DFT results

AlBP2 in C2/m; rVV10; cell parameter a: 11.96 Å; b-axis length: 3.483 Å; c lattice constant: 6.252 Å
MnNiTi2O6 in R3; r2SCAN; cell parameter a: 5.087 Å; c lattice constant: 13.84 Å
TiCuAl4 in I4/mmm; PBEsol; cell parameter a: 6.327 Å; c lattice constant: 5.481 Å
Ta2NbCN2 in P3m1; PBE; cell parameter a: 2.985 Å; c lattice constant: 8.639 Å; mass density: 12.32 g cm⁻³; mean nearest-neighbour distance: 2.229 Å; mean interatomic distance between niobium and its 6 nearest neighbouring atoms: 2.256 Å